- Cu2ZnGeS3Te [Cm], +3% shear strain between [001] and [010]: HSE06 hybrid DFT computed energy band gap 1.21 eV
- SnCdTe2 [P3m1], +1.5% biaxial strain in the (0001) plane: r2SCAN+rVV10 computed energy band gap 0.24 eV
- SSc4 [R-3m], at 2 GPa: HISS computed energy band gap 0.00 eV
- BNbO4 [I-4]: HSE06 hybrid DFT computed energy band gap 6.20 eV
- Al3NP2 [P-4m2]: vdW-DF-cx computed energy band gap 1.48 eV
- β-AuTi3: HSE06 hybrid DFT computed energy band gap 0.00 eV; vs experiment: band gap 0 eV (A15, a metal, no gap)
- N4Ru3W [Pmm2]: HSE06 hybrid DFT computed energy band gap 0.00 eV
- ordered In0.5Ga0.5P [Cmmm]: PBEsol+D3 computed energy band gap 0.99 eV; vs experiment: In0.5Ga0.5P (alloy): band gap 1.99 eV (13 K, direct)